{"compound": "PtNiSi2", "system": "(010) film, about 11 Å thick (on the ordered crystal's own axes), with Al for the outermost Si", "method": "DFT-PBEsol", "mean distance to the nearest neighbour [Å]": 2.344, "height between the outermost atoms [Å]": 9.696, "distance from a replaced site to the nearest atom of the rest of the film [Å]": 2.336}
{"compound": "Ga2AlN3(010) surface", "space_group": "Immm", "system": "4.2 Å film", "method": "DFT-PBEsol", "mean distance to the nearest neighbour [Å]": 2.050, "distance between the film's outermost nuclei [Å]": 2.145, "shortest distance between two atoms [Å]": 2.013}
{"compound": "RuCoAl2(110) surface", "space_group": "Fm-3m", "system": "6.2 Å film", "method": "DFT-PBEsol", "mean distance to the nearest neighbour [Å]": 2.486, "distance between the film's outermost nuclei [Å]": 4.165, "shortest distance between two atoms [Å]": 2.447}
{"compound": "Ca2P", "space_group": "R-3m", "system": "(10-11) surface, 7.1 Å film", "method": "DFT-PBEsol", "mean distance to the nearest neighbour [Å]": 2.745, "distance between the film's outermost nuclei [Å]": 4.303, "shortest distance between two atoms [Å]": 2.710}
{"compound": "LiAuF6(10-10) surface", "space_group": "R-3", "system": "5.8 Å film", "method": "DFT-PBEsol", "mean distance to the nearest neighbour [Å]": 1.842, "distance between the film's outermost nuclei [Å]": 6.889, "shortest distance between two atoms [Å]": 1.493}
{"compound": "Ni2TlS2", "space_group": "I4/mmm", "system": "(101) surface, 3.6 Å film", "method": "DFT-PBEsol", "mean distance to the nearest neighbour [Å]": 2.305, "distance between the film's outermost nuclei [Å]": 2.461, "shortest distance between two atoms [Å]": 2.077}
{"compound": "TiNbSi4(110) surface", "space_group": "F222", "system": "6.2 Å film", "method": "DFT-PBEsol", "mean distance to the nearest neighbour [Å]": 2.444, "distance between the film's outermost nuclei [Å]": 5.566, "shortest distance between two atoms [Å]": 2.378}
{"compound": "Hf4CN(010) surface", "space_group": "Cmmm", "system": "11.3 Å film", "method": "DFT-PBEsol", "mean distance to the nearest neighbour [Å]": 2.213, "distance between the film's outermost nuclei [Å]": 10.38, "shortest distance between two atoms [Å]": 2.177}
{"compound": "ZrSiO4(110) surface", "space_group": "F-43m", "system": "5.8 Å film", "method": "DFT-PBEsol", "mean distance to the nearest neighbour [Å]": 1.673, "distance between the film's outermost nuclei [Å]": 4.825, "shortest distance between two atoms [Å]": 1.542}
{"compound": "In2TeSe", "space_group": "P6_3mc", "system": "ultrathin sheet, 1 layer", "method": "r2SCAN+D3(BJ)", "mean distance to the nearest neighbour [Å]": 2.742, "height between the outermost atoms [Å]": 5.433, "lattice constant a [Å]": 4.167}
{"compound": "Pt4SeS7", "space_group": "P3m1", "system": "ultrathin sheet, 2 layers", "method": "PBE+D3(BJ)", "mean distance to the nearest neighbour [Å]": 2.398, "height between the outermost atoms [Å]": 7.509, "mean spacing of the layers [Å]": 4.842}
{"compound": "hexagonal close-packed Lu(0001) surface", "system": "5.5 Å film", "method": "DFT-PBE", "mean distance to the nearest neighbour [Å]": 3.296, "distance between the film's outermost nuclei [Å]": 2.601, "shortest distance between two atoms [Å]": 3.296}